Computed values

| compound | symmetry | case | theory | remark | result |
|---|---|---|---|---|---|
| amorphous phase of In-Ga-Zn-O with 3:2:1 cation stoichiometry | - | Zn atom (neighbours O at 1.90, 2.05 and 2.07 Å; H at 1.74 Å; nearest metal Zn at 2.83 Å; 1.74 Å from the defect) at an O vacancy holding one H (charge 0; as H on metal; the missing O was bonded to 1 In, 1 Ga and 1 Zn; nearest metals Ga at 1.9 Å, In at 2.0 Å, Zn at 2.3 Å, In at 2.8 Å and Ga at 3.0 Å) | HSE06 on r²SCAN geometries | a learned potential made the glass; it may ionize in a larger cell; this form is never the stable one in HSE06 | spin-up minus spin-down s-electron count in the atomic PAW sphere 0.008 electrons; p component of the local spin magnetization in the PAW sphere 0.008 electrons; atomic d spin population ρd within the PAW radius 0.002 electrons |
| monoclinic ordered Ga0.125Al0.875N | Cm | molybdenum replacing aluminum (Mo_Al), alloy with ordered site occupancy, 4b crystallographic site with 4 adjacent nitrogen atoms, 1.89 Å away on average | DD-RSH-CAM | - | emission FWHM at 300 K for electron capture in charge state +2 0.65 eV |
| Sc/F co-substituted polar orthorhombic ZrO2, Sc at 12.5% of the cation sublattice and F at 6.25% of the anion sublattice | - | 0 GPa, Zr28Sc4O60F4 quasirandom supercell, single configuration, single domain, 1-axis on the long axis, 3-axis on the polarization vector as defined from cubic fluorite | HSE06 hybrid DFT | not checked against measurements | elastic constant C11 338 GPa; elastic constant C22 382 GPa; elastic constant C33 383 GPa; elastic constant C23 125 GPa; elastic constant C13 91 GPa; elastic constant C12 126 GPa |
| one N atom replacing one O atom in amorphous In-Ga-Zn oxide (In:Ga:Zn atomic ratio 2:1:1) | - | threefold O site in the pristine host, with Ga at 1.79 Å, Zn at 1.93 Å and In at 2.08 Å | HSE06 hybrid DFT | a learned potential made the glass; not checked against measurements, and a related check on crystals missed; one site in one model | ΔE_rxn of O vacancy filling (½N2 reference, charge 0 → -1, EF = EC, negative when favored) 1.02 eV; ΔE_rxn of O vacancy filling (½N2 reference, charge +2 → -1, EF = EC, negative when favored) 0.72 eV |
| amorphous In-Zn-O with In:Zn = 1:1 | - | In atom (bonded to 6 O; 2.96 Å from the defect) at interstitial H (charge -1; as a hydroxyl; nearest metals Zn at 2.7 Å, In at 2.7 Å, In at 2.8 Å, Zn at 2.8 Å and In at 3.0 Å) | LAK on r²SCAN geometries | such values missed their lab check, which had only other elements; a learned potential made the glass; it may ionize in a larger cell; metals trap two of the electrons, and in HSE06 such forms are almost never as stable as charge +1; includes a lasting rearrangement of the glass | indium-115 quadrupolar coupling C_Q -260 MHz |
| freestanding HfO2 membrane with (101) faces and 6 cation layers, derived from the tetragonal P42/nmc polymorph | - | indexed on a 3.6 × 3.6 × 5.2 Å cell, bare, doped with 1 La for Hf and 1 F for O per 45 Å² cell, dopants in the second cation layer | LDA on r²SCAN+rVV10 geometries | not checked against measurements; the doped film is only metastable | solution energy (taking up hexagonal La2O3 and HF and giving off monoclinic HfO2 and H2O) -1.380 eV per La; doping-induced change in the vacuum level difference (dopant-side surface minus opposite surface) 0.36 eV |
| the gas-phase reaction AlEt3(PH3) → AlEt3 + PH3 | - | - | a collision-limit estimate on PBE0-D3(BJ) | not checked against measurements | log₁₀ of the upper-bound high-pressure-limit rate coefficient in s⁻¹ at 200 °C 11.4; log₁₀ of the upper-bound high-pressure-limit rate coefficient in s⁻¹ at 300 °C 12.4; log₁₀ of the upper-bound high-pressure-limit rate coefficient in s⁻¹ at 400 °C 13.1 |
| TiN(111):NH (one NH in each N site of the next layer to grow) | - | reaction N-H* + MoO2Cl2 → N-MoOCl2(OH)*, 0.93 nm² surface unit cell | r²SCAN+rVV10 | not checked against measurements | energy change from isolated reactants to adsorbed products, surface annealed -1.49 eV |